Computed values

| crystal | symmetry | functional | remark | energy of mixing ΔE_mix (reference states: InGa₂Al₃As₆ and InGa₂Al₃P₆, both in space group P1) [meV/atom] |
|---|---|---|---|---|
| InGa₂Al₃As₃P₃ | P1 | PBE | doubtful: it includes the strain energy of another functional's geometry | 7.656 |